Computed values

Ru (space group Fm-3m)
functional: LDA
average DOS within approximately ±0.2 eV of the Fermi level: 1.045 states/eV per atom
avg. Fermi velocity vF: 7.042 10⁵ m/s
G_Hill: 205.0 GPa
E_Hill: 515.9 GPa
C11: 533.4 GPa
C12: 267.1 GPa
measured: Ru (P63/mmc): shear modulus = 172 GPa; Ru (cph, P63/mmc): Young's modulus = 417 GPa

Se1 Te3 V1 W1 (space group P3m1), biaxial ε∥ = +1.2%, (0001) plane
functional: LDA
remark: doubtful
average DOS within approximately ±0.2 eV of the Fermi level: 0.396 states/eV per atom
spin polarization around the Fermi energy: -9.43 %

Ge1 Pb3 S1 Se2 Te1, 2D sheet
functional: PBE+rVV10L
remark: doubtful
valence band maximum below the vacuum level: 4.65 eV

Hf2 I3 P3 (space group Pm), under biaxial strain of +2% in the (001) plane, other dimensions fixed
functional: PBE+D3(BJ)
strain energy: 4.565 meV atom⁻¹
mean in-plane normal stress in the tension-positive convention: 1.256 GPa

alpha-quartz SiO2 (space group P3221), under biaxial strain of +1.5% in the (11-20) plane, other dimensions fixed
functional: PBEsol
strain energy: 1.338 meV atom⁻¹
mean in-plane normal stress in the tension-positive convention: 1.333 GPa

Fe4 Lu1 P12 (space group Im-3)
functional: PET-OMat-S (machine-learned potential)
G_Hill: 116.5 GPa
E_Hill: 278.1 GPa
C11: 312.8 GPa
C12: 70.93 GPa
C44: 113.5 GPa
VRH Poisson's ratio: 0.194

AgInSn (space group Cm), +2% biaxial strain in the (010) plane, other dimensions held
functional: RPBE
calculated band gap: 0.00 eV

Hf1 O6 Sn1 Sr2 (space group P4/mmm), at 3 gigapascals
functional: PBE
volumetric change: -1.861 %